1. AgBrCl in Cm: r2SCAN+rVV10 dNN(Ag–Cl) 2.48 Å, dNN(Ag–Br) 2.59 Å
2. CuNiHf4As2 in Pm, monoclinic: r2SCAN meta-GGA dNN(Ni–As) 2.39 Å, dNN(Cu–As) 2.41 Å, dNN(Hf–Ni) 2.67 Å, dNN(Hf–Cu) 2.71 Å
3. PaRbSeS2 in P4/mmm, tetragonal: r2SCAN+rVV10 dNN(Pa–S) 2.61 Å, dNN(Pa–Se) 2.75 Å, dNN(Rb–Se) 3.70 Å
4. Zn4Ag2Mn in Cmmm, orthorhombic: r2SCAN meta-GGA minimum Zn–Zn interatomic distance 2.66 Å, dNN(Mn–Zn) 2.70 Å, dNN(Ag–Zn) 2.77 Å
5. BaGeTeO6 in P312, trigonal: r2SCAN meta-GGA dNN(Ge–O) 1.91 Å, dNN(Te–O) 1.93 Å, dNN(Ba–O) 2.70 Å
6. C6H4Cl3NO2S in P21/c: r2SCAN+rVV10 dNN(C–H) 1.08 Å, minimum C–C interatomic distance 1.38 Å, dNN(O–S) 1.43 Å, dNN(C–Cl) 1.72 Å, dNN(N–Cl) 1.75 Å
7. K2Pu3O8(SeO3)2 in P-1: r2SCAN meta-GGA dNN(Se–O) 1.70 Å, dNN(Pu–O) 1.77 Å, dNN(K–O) 2.76 Å
8. C15 Rh2Sm: r2SCAN meta-GGA minimum Rh–Rh interatomic distance 2.67 Å, dNN(Sm–Rh) 3.13 Å
9. ScGa2 in Imma: r2SCAN meta-GGA minimum Ga–Ga interatomic distance 2.50 Å, dNN(Sc–Ga) 2.93 Å
10. PaCe2Cs2S6 in C2/m, monoclinic: r2SCAN+rVV10 dNN(Pa–S) 2.74 Å, dNN(Ce–S) 2.86 Å, dNN(Cs–S) 3.52 Å
11. InGd3 in Pm-3m, cubic: r2SCAN meta-GGA minimum Gd–Gd interatomic distance 3.46 Å, dNN(Gd–In) 3.46 Å
12. pyrochlore cadmium pyroniobate: r2SCAN meta-GGA dNN(Nb–O) 1.97 Å, dNN(Cd–O) 2.25 Å
13. UPd3Fr2S6 in Fmmm, orthorhombic: r2SCAN+rVV10 dNN(Pd–S) 2.35 Å, dNN(U–S) 2.72 Å, dNN(Fr–S) 3.45 Å
14. Co5Si in P4/mmm, tetragonal: r2SCAN meta-GGA dNN(Co–Si) 2.33 Å, minimum Co–Co interatomic distance 2.45 Å
15. Al6Hf2Ge in C2/m, monoclinic: r2SCAN meta-GGA minimum Al–Al interatomic distance 2.66 Å, dNN(Hf–Ge) 2.66 Å
16. MoZrHf2 in P4/mmm, tetragonal: r2SCAN meta-GGA dNN(Hf–Mo) 2.84 Å, dNN(Hf–Zr) 3.17 Å
17. Ce3YN4 in Cmmm: r2SCAN meta-GGA dNN(Y–N) 2.48 Å, dNN(Ce–N) 2.52 Å
18. PuAc2Ba3N6 in C2/m, monoclinic: r2SCAN meta-GGA dNN(Pu–N) 2.13 Å, dNN(Ac–N) 2.67 Å, dNN(Ba–N) 2.70 Å
19. strontium metaborate (SrB2O4) in Cccm, orthorhombic: r2SCAN meta-GGA dNN(B–O) 1.47 Å, dNN(Sr–O) 2.61 Å
20. boron nitride (BN) in P-6m2, hexagonal: r2SCAN+rVV10 dNN(B–N) 1.44 Å
21. Zr2Sc6La in P-6m2, hexagonal: r2SCAN meta-GGA minimum Sc–Sc interatomic distance 3.06 Å, dNN(Sc–Zr) 3.14 Å, minimum La–La interatomic distance 3.31 Å
22. PuN3O6 in R3m, rhombohedral: r2SCAN+U dNN(N–O) 1.24 Å, dNN(Pu–O) 2.48 Å
23. TiAmSi3O9 in P-6c2, hexagonal: r2SCAN+U dNN(Si–O) 1.61 Å, dNN(Ti–O) 1.98 Å, dNN(Am–O) 2.61 Å
24. Ni6Fe3Ge in P21/m, monoclinic: r2SCAN meta-GGA dNN(Ni–Ge) 2.39 Å, minimum Ni–Ni interatomic distance 2.41 Å, dNN(Fe–Ni) 2.45 Å